formula	space group	case	theory	result	experiment
GeHg2S4	I-42m	-	HSE06	calculated density 5.559 g/cm^3; mean NN distance 2.317 Å; unit-cell parameter a 5.940 Å; unit cell dimension c 10.19 Å; mean distance d_avg of the 3 nearest atoms from the S site 2.449 Å	-
Co2YZr2	I4/mmm	-	PBEsol	calculated density 6.833 g/cm^3; mean NN distance 2.575 Å; unit-cell parameter a 4.358 Å; unit cell dimension c 9.958 Å; mean distance d_avg of the 4 nearest atoms from the Zr site 2.579 Å	-
Ga6O12SSr4	I-43m	+1.5% biaxial strain in the (001) plane	r2SCAN	calculated density 3.801 g/cm^3; mean NN distance 1.995 Å; shortest O–neighbor distance in the first coordination shell 1.841 Å; maximum distance from O to its first-shell neighbors 1.846 Å; relative change in the (001) interplanar spacing -2.183 %	-
GaPd3	P63/mmc	-	r2SCAN	calculated density 11.00 g/cm^3; mean NN distance 2.710 Å; unit-cell parameter a 5.554 Å; unit cell dimension c 4.397 Å; mean distance d_avg of the 12 nearest atoms from the Ga site 2.743 Å	-
Nb2ReS3Se3	Cm	-	r2SCAN+rVV10	calculated density 6.459 g/cm^3; mean NN distance 2.467 Å; unit-cell parameter a 12.76 Å; lattice parameter b 3.326 Å; unit cell dimension c 9.989 Å; lattice parameter β (conventional cell) 121.2 deg	-
Ag6BiSbO8	R3	-	r2SCAN	calculated density 7.853 g/cm^3; mean NN distance 2.091 Å; unit-cell parameter a 8.372 Å; unit cell dimension c 11.56 Å; mean distance d_avg of the 4 nearest atoms from the Sb site 1.952 Å	-
Hf5NiPtTi	Pmm2	-	r2SCAN	calculated density 13.37 g/cm^3; mean NN distance 2.701 Å; unit-cell parameter a 5.328 Å; lattice parameter b 5.351 Å; unit cell dimension c 5.202 Å; mean distance d_avg of the 14 nearest atoms from the Hf site 3.076 Å	-
TaNi7	P-6m2	-	PBEsol	calculated density 11.01 g/cm^3; mean NN distance 2.469 Å; unit-cell parameter a 5.033 Å; unit cell dimension c 4.067 Å; mean distance d_avg of the 12 nearest atoms from the Ta site 2.523 Å	-
ordered InAs0.5P0.5	Imma	-	r2SCAN	calculated density 6.358 g/cm^3; mean NN distance 2.755 Å; unit-cell parameter a 5.601 Å; lattice parameter b 5.603 Å; unit cell dimension c 22.34 Å	-
GaHf2Si2	Immm	-	r2SCAN	calculated density 9.614 g/cm^3; mean NN distance 2.563 Å; unit-cell parameter a 3.757 Å; lattice parameter b 5.804 Å; unit cell dimension c 7.650 Å; mean distance d_avg of the 4 nearest atoms from the Ga site 2.546 Å	-
Ru4Ta3Ti	I4/mmm	-	r2SCAN	calculated density 13.42 g/cm^3; mean NN distance 2.692 Å; unit-cell parameter a 4.325 Å; unit cell dimension c 13.17 Å; average distance from the Ta site to the atoms in its nearest-neighbour shell 2.869 Å	-
Na2Te5	C2/m	-	HSE06	calculated density 4.771 g/cm^3; mean NN distance 2.952 Å; unit-cell parameter a 10.03 Å; lattice parameter b 8.789 Å; unit cell dimension c 5.829 Å; lattice parameter β (conventional cell) 112.1 deg	-
HgMg3S6Zn2	P1	P1 order with 47% unlike pairs	PBEsol	calculated density 3.781 g/cm^3; mean NN distance 2.381 Å; unit-cell parameter a 7.562 Å; lattice parameter b 7.871 Å; unit cell dimension c 10.23 Å	-
A15 Nb3Sn	Pm-3n	-1% biaxial strain in the (110) plane	r2SCAN	calculated density 8.892 g/cm^3; mean NN distance 2.701 Å; shortest Nb–neighbor distance in the first coordination shell 2.612 Å; maximum distance from Nb to its first-shell neighbors 3.318 Å; relative change in the (110) interplanar spacing 1.498 %	unstrained Nb3Sn (Cr3Si type, Pm-3n): density = 8.92 g/cm³ (from X-ray cell, X-ray density)
LaAgO2	P63/mmc	-	PBEsol	calculated density 6.122 g/cm^3; mean NN distance 2.115 Å; unit-cell parameter a 3.795 Å; unit cell dimension c 12.12 Å; mean distance d_avg of the 6 nearest atoms from the La site 2.416 Å	-
Ca3SSe2	Pm	-	r2SCAN	calculated density 2.931 g/cm^3; mean NN distance 2.820 Å; unit-cell parameter a 8.899 Å; lattice parameter b 4.463 Å; unit cell dimension c 9.242 Å; lattice parameter β (conventional cell) 106.7 deg	-